DFT results

## ZrSnPt3Se10 in No. 156, pressure: 6 GPa
vdW-DF3-opt1 results
mean atomic volume: 20.2 Å³/atom